[HSE06] CdHgSSe [P3m1], (11-20) surface, 4.2 Å film: E_vac − E_VBM = 6.22 eV